{"formula": "alpha-Al2O3", "case": "H-H pair (H(i)–H(i)), charge +2, atom: Al with 6 O at 1.81 to 2.21 Å, 4.0 Å from the defect", "xc": "DFT-r2SCAN", "Al Bader charge q (ground state) [e]": 2.51, "shift in the QTAIM atomic charge of Al from its value in the defect-free crystal [e]": 0.00}